First-principles data

r2SCAN meta-GGA gives the Pt-Ag-Au compound PtAg4Au [P4/mmm] a nearest neighbours (Ag–Ag) of 2.85 Å, a nearest neighbours (Au–Au) of 2.85 Å and a nearest neighbours (Pt–Ag) of 2.85 Å.
r²SCAN+rVV10 gives LuSeAt [Pmmn] a nearest neighbours (Lu–Se) of 2.77 Å and a nearest neighbours (Lu–At) of 3.06 Å.
r²SCAN+rVV10 predicts that the silver gallium sulfide AgGa4S7 [Pmn2_1] has a nearest neighbours (Ga–S) of 2.25 Å and a nearest neighbours (Ag–S) of 2.42 Å.
r2SCAN meta-GGA gives Ti3SbN [C2/m] a nearest neighbours (Ti–N) of 2.04 Å and a nearest neighbours (Ti–Sb) of 2.86 Å.
r2SCAN meta-GGA gives lithium tantalate [R3m] a nearest neighbours (Ta–O) of 1.89 Å and a nearest neighbours (Li–O) of 2.03 Å.
r2SCAN meta-GGA gives WPd3 [Pmmn] a nearest neighbours (Pd–Pd) of 2.70 Å and a nearest neighbours (W–Pd) of 2.70 Å.
r²SCAN+rVV10 predicts that Tl2CuCdBr5 [Cmc21] has a nearest neighbours (Cu–Br) of 2.37 Å, a nearest neighbours (Cd–Br) of 2.73 Å and a nearest neighbours (Tl–Br) of 3.20 Å.
r2SCAN meta-GGA gives the Sr-Cu-Au-Al compound Sr2Cu3AuAl4 [P-4m2] a nearest neighbours (Au–Al) of 2.54 Å, a nearest neighbours (Cu–Al) of 2.54 Å and a nearest neighbours (Sr–Cu) of 3.32 Å.